Crystal & System & Method & Remark & Result \\
\hline
CHCHCC adsorbate on Rh(100) & - & rev-vdW-DF2 & - & net Bader charge on the adsorbate -0.65 e; work function change on adsorption (one adsorbate per 1.16 nm²) -0.32 eV; highest harmonic wavenumber of the adsorbate 3008 cm-1 \\
CH₃ on Si-terminated IrSi(011) (cell axes b < a < c) pre-covered with 5.1 F/nm² & simulation cell of 1.57 nm² in the surface plane & rev-vdW-DF2 & - & net Bader charge on the adsorbate -0.04 e; work function change on adsorption -0.15 eV; highest harmonic wavenumber of the adsorbate 3076 cm-1 \\
SiH2CH3 adsorbed on Si-terminated CoSi2(111) precovered with 3.4 acac per nm² & 1.49 nm² cell, acac: acetylacetonate & rev-vdW-DF2 & the surface itself rearranges; the layer has a lower arrangement that the search missed & net Bader charge on the adsorbate -0.07 e; work function change on adsorption 0.09 eV; highest harmonic wavenumber of the adsorbate 3097 cm-1 \\
CH₃CHCH₂N(CH₃)CH₃ surface species on a Ni₂Al₃(101̄1) slab with aluminum termination & - & rev-vdW-DF2 & - & net Bader charge on the adsorbate -0.88 e; work function change on adsorption (one adsorbate per 1.21 nm²) -0.68 eV; highest harmonic wavenumber of the adsorbate 3034 cm-1 \\
Al(CH₃)Cl adsorbed on the Al/Cu-terminated (101) surface of θ-CuAl₂ & - & rev-vdW-DF2 & - & net Bader charge on the adsorbate 0.12 e; work function change on adsorption (one adsorbate per 1.41 nm²) -0.09 eV; highest harmonic wavenumber of the adsorbate 3018 cm-1 \\
SiH2(NEt2)2 adsorbed on Si(100)-(2×1), with one NH2 and one H on each dimer, and every NH2 on the same side of the row & 0.42 intact molecules per nm² & r2SCAN+rVV10 & - & net Bader charge on the adsorbate -0.01 e; vacuum level shift on adsorption -0.13 eV \\
NO adsorbed on the (111) face of iridium already covered with 1.9 cyclopentadienyl ligands per square nanometer & simulation cell of 1.61 nm² in the surface plane & rev-vdW-DF2 & the layer has a lower arrangement that the search missed & net Bader charge on the adsorbate -0.65 e; work function change on adsorption 0.17 eV; highest harmonic wavenumber of the adsorbate 1364 cm-1 \\
perfluorobutadiene adsorbate on clean Al(111) & 0.91 intact molecules per nm² & r2SCAN+rVV10 & at best metastable, as a reacted form is lower in r2SCAN+rVV10; some Bader basins are ill defined & net Bader charge on the adsorbate -1.60 e \\
single Cl atom bound to the Al/Co-terminated CoAl(110) slab already bearing 5.5 P adatoms per nm² & simulation cell of 0.91 nm² in the surface plane & rev-vdW-DF2 & - & net Bader charge on the adsorbate -0.63 e; work function change on adsorption -0.09 eV; highest harmonic wavenumber of the adsorbate 224 cm-1 \\
CH3O adsorbed on Ru(0001) precovered with 5.9 Cl per nm² & 1.02 nm² cell & rev-vdW-DF2 & - & net Bader charge on the adsorbate -0.43 e; work function change on adsorption -0.32 eV; highest harmonic wavenumber of the adsorbate 3019 cm-1 \\
SiCl₃ adsorbed on silicon-terminated Mo₃Si(110) after deposition of 5.9 at./nm² of silicon & simulation cell of 1.35 nm² in the surface plane & rev-vdW-DF2 & - & net Bader charge on the adsorbate -0.45 e; work function change on adsorption 0.55 eV; highest harmonic wavenumber of the adsorbate 457 cm-1 \\
Ni(acac)2 adsorbed on Ni/Si-terminated NiSi(111) precovered with 5.2 Cl per nm² & 1.54 nm² cell, acac: acetylacetonate & rev-vdW-DF2 & the layer rearranges into a higher form than its reference, and a lower one may exist; the search may have missed a lower arrangement of the layer & net Bader charge on the adsorbate -1.47 e; work function change on adsorption -1.32 eV; highest harmonic wavenumber of the adsorbate 3116 cm-1 \\
CH₃NCH adsorbate on the Al/Ru-terminated RuAl(110) facet & - & rev-vdW-DF2 & - & net Bader charge on the adsorbate -0.84 e; work function change on adsorption (one adsorbate per 1.01 nm²) -0.51 eV; highest harmonic wavenumber of the adsorbate 3001 cm-1 \\
CO on Al/Ir-terminated IrAl(110) with 4.9 preadsorbed I atoms/nm² & simulation cell of 1.02 nm² in the surface plane & rev-vdW-DF2 & - & net Bader charge on the adsorbate -0.20 e; work function change on adsorption 0.24 eV; highest harmonic wavenumber of the adsorbate 1983 cm-1 \\
SiH2Cl2 adsorbed on GaAs(100)-(2×2), ending in As dimers with one H each & coverage 0.78 per nm², intact & r2SCAN+rVV10 & - & net Bader charge on the adsorbate -0.03 e; vacuum level shift on adsorption -0.33 eV \\
Hf(cyclo[CCHCHCHCH])(N(CH3)2)3 adsorbed on Hf/N-terminated HfN(100) & - & rev-vdW-DF2 & an adsorbate's ring lies on the surface, and has nearly left its metal & net Bader charge on the adsorbate -1.13 e; work function change on adsorption (one adsorbate per 1.54 nm²) 0.02 eV; highest harmonic wavenumber of the adsorbate 3104 cm-1 \\
adsorbed N₂O on Mo(110) with preadsorbed Cl at 8.9 atoms/nm² & simulation cell of 1.12 nm² in the surface plane & rev-vdW-DF2 & the layer rearranges into a higher form than its reference, and a lower one may exist; an adsorbed state may be short-lived & net Bader charge on the adsorbate -1.23 e; work function change on adsorption 0.28 eV; highest harmonic wavenumber of the adsorbate 1378 cm-1 \\
OH adsorbed on GaN(101̄0), with one F on each top Ga and one H on each top N & 1.01 intact molecules per nm² & r2SCAN+rVV10 & a bond of the surface opens & net Bader charge on the adsorbate -0.59 e; vacuum level shift on adsorption -0.20 eV; magnitude of the adsorbate's Hirshfeld spin moment 0.12 μB \\
CH₄ on bare germanium(111), (2×2) with adatoms and rest atoms & 0.60 intact molecules per nm² & r2SCAN+rVV10 & - & net Bader charge on the adsorbate -0.02 e; vacuum level shift on adsorption -0.03 eV \\
SiH₃ on Si-terminated NiSi₂(111) with 15.6 Ni atoms per nm² preadsorbed & simulation cell of 1.15 nm² in the surface plane & rev-vdW-DF2 & - & net Bader charge on the adsorbate 0.09 e; work function change on adsorption -0.13 eV; highest harmonic wavenumber of the adsorbate 1586 cm-1 \\
CHF₃ on the bare copper (100) surface & 0.99 intact molecules per nm² & r2SCAN+rVV10 & - & net Bader charge on the adsorbate -0.05 e; work function change on adsorption 0.09 eV \\
iPrOH adsorbed on amorphous HfO2 with 6.7 F per nm² & 0.84 intact molecules per nm² & r2SCAN+rVV10 & one small patch, and a learned potential made the glass; the surface is metastable, as it has a lower form; a bond of the surface opens & net Bader charge on the adsorbate 0.09 e; vacuum level shift on adsorption -0.70 eV \\
OH on the bare TaC(100) surface & 0.78 intact molecules per nm² & r2SCAN+rVV10 & - & net Bader charge on the adsorbate -0.61 e; work function change on adsorption 0.04 eV; magnitude of the adsorbate's Hirshfeld spin moment 0.00 μB \\
BCl₃ on the Co(0001) surface covered by one monolayer of H occupying fcc threefold hollows & 1.19 intact molecules per nm² & r2SCAN+rVV10 & - & net Bader charge on the adsorbate -0.01 e; work function change on adsorption -0.05 eV; magnitude of the adsorbate's Hirshfeld spin moment 0.00 μB \\
atomic H on mixed-terminated (Al/Ni) NiAl(110) pre-dosed with 11.0 H per nm² & simulation cell of 1.64 nm² in the surface plane & rev-vdW-DF2 & - & net Bader charge on the adsorbate -0.49 e; work function change on adsorption 0.01 eV; highest harmonic wavenumber of the adsorbate 1071 cm-1 \\
SiHI₂ on nickel-terminated δ-Ni₂Si(100) (axes b < a < c) with a pre-existing CH₂CHCH₂ coverage of 2.9 per nm² & simulation cell of 1.05 nm² in the surface plane & rev-vdW-DF2 & the layer rearranges into a higher form than its reference, and a lower one may exist & net Bader charge on the adsorbate -0.04 e; work function change on adsorption 0.30 eV; highest harmonic wavenumber of the adsorbate 2201 cm-1 \\
Hf(NEtMe)4 adsorbed on bare bixbyite Y2O3(111) & 0.52 intact molecules per nm² & r2SCAN+rVV10 & - & net Bader charge on the adsorbate -0.16 e; vacuum level shift on adsorption -0.12 eV \\
SiCl4 adsorbed on Si-terminated PtSi(011) (axes b < a < c) precovered with 3.8 CH3 per nm² & 1.58 nm² cell & rev-vdW-DF2 & - & net Bader charge on the adsorbate -0.04 e; work function change on adsorption 0.06 eV; highest harmonic wavenumber of the adsorbate 586 cm-1 \\
C₂H₄ adsorbed on (110)-oriented, Al/Rh-terminated RhAl after predeposition of 11.9 Al atoms per nm² & simulation cell of 1.01 nm² in the surface plane & rev-vdW-DF2 & - & net Bader charge on the adsorbate -1.30 e; work function change on adsorption 0.01 eV; highest harmonic wavenumber of the adsorbate 2968 cm-1 \\
SiCH₃ on Co/Si-terminated CoSi(100) with 6.8 preadsorbed N atoms/nm² & simulation cell of 1.17 nm² in the surface plane & rev-vdW-DF2 & the surface itself rearranges; the layer rearranges into a lower form than its reference; may include a further rebuilding of the surface & net Bader charge on the adsorbate 0.46 e; work function change on adsorption -0.35 eV; highest harmonic wavenumber of the adsorbate 3034 cm-1 \\
WCl₅ adsorbed on monolayer WSe₂ (freestanding) & 0.66 intact molecules per nm² & r2SCAN+rVV10 & the gap nearly closes, so it's sensitive to the cell and method & net Bader charge on the adsorbate -0.06 e; vacuum level shift on adsorption -0.05 eV; magnitude of the adsorbate's Hirshfeld spin moment 1.02 μB \\
SiHCl₃ on Si-terminated tetragonal MoSi₂(112) with 5.6 preadsorbed I atoms per nm² & simulation cell of 1.24 nm² in the surface plane & rev-vdW-DF2 & the surface itself rearranges; the search may have missed a lower arrangement of the layer & net Bader charge on the adsorbate -0.02 e; work function change on adsorption -0.33 eV; highest harmonic wavenumber of the adsorbate 2233 cm-1 \\